Computed values

Formula	Symmetry	System	Theory	Remark	Result
orthorhombic RuSbAs (010)	Pmn2$_1$, No. 31	outermost layer As, subsurface Ru, from the bulk band edges	r2SCAN	-	conduction band minimum below the vacuum level 5.13 eV
monoclinic Ag$_2$CdGeTe$_3$Se	Cm, No. 8	Sb$_{\mathrm{Ge}}$	r²SCAN+rVV10 with HSE06 band edges	-	unpaired electron number in the q = +1 state 0.00; unpaired electron number in the q = 0 state 1; unpaired electron number in the q = -1 state 0.00
orthorhombic ordered Hg$_{0.25}$Zn$_{0.75}$Se	Pmn2$_1$, No. 31	Al$_{\mathrm{Zn}}$, 2a site at (0, 0.83, 0.49)	r²SCAN+rVV10 with HSE06 band edges	-	(1+/0) donor level above the valence band 1.68 eV; (1+/0) donor level below the conduction band 0.01 eV
bixbyite In2O3	Ia-3	(201) surface, ending in half a plane of O over O (out of InO2), In, InO (out of InO2), half a plane of O and O	r2SCAN	-	change in distance of the outermost O atoms from the slab midplane on relaxation -0.16 Å
SrPbBr4	P2/m	-	r²SCAN+rVV10	-	mean atomic volume 35.9 Å³/atom
elpasolite Cs$_2$NaScF$_6$	-	V$_{\mathrm{Na}}$, under the most favorable growth conditions for the defect	r²SCAN with HSE06 band edges	further charges may be stable	ΔH$_f$ (E$_F$ = E$_{VBM}$ + E$_g$/2) -1.33 eV
CaTiGeO5	C2/c	O vacancy, site 4e at 0 0.07 0.25	r²SCAN with HSE06 band edges	further charges may be stable; By its imaginary polar vibration the perfect crystal would distort at 0 K, and these numbers are for the undistorted form	spectral width of the emission at T = 300 K (h⁺ capture, initial q = +1) 0.69 eV
triclinic Zr$_2$ON$_2$	P1, No. 1	Zr$_{\mathrm{i}}$	HSE06	further charges may be stable	(1+/0) donor level above the valence band 2.59 eV; (1+/0) donor level below the conduction band 0.06 eV